Simulation summary

| crystal | case | theory | remark | imaginary vibrational frequency of Cl in the fixed host (lowest of three modes) [cm⁻¹] | vibrational frequency of Cl in the fixed host (middle of three modes) [cm⁻¹] | vibrational frequency of Cl in the fixed host (highest of three modes) [cm⁻¹] |
|---|---|---|---|---|---|---|
| excess chlorine atom in a-Mo2C | in one cell, at the highest saddle of the easiest endless path, with nearby atoms Mo 2.22, Mo 2.29, Mo 2.29, Mo 2.48, Mo 2.62 Å away | r2SCAN meta-GGA | a learned potential made the glass | 154 | 307 | 484 |